DFT results

r2SCAN predicts that Au₂ScSn (space group No. 225) has a net magnetic moment of 0.0 μB/atom.

r2SCAN predicts that AlCo₃O₆ (space group No. 141) has a net magnetic moment of 0.0 μB/atom.

r²SCAN+rVV10 predicts that Rb2Mg3Te4 (space group Ibam) has a net magnetic moment of 0.0 μB/atom.

r²SCAN+rVV10 gives As₂Pd₃Se₄ (space group No. 15) a net magnetic moment of 0.0 μB/atom.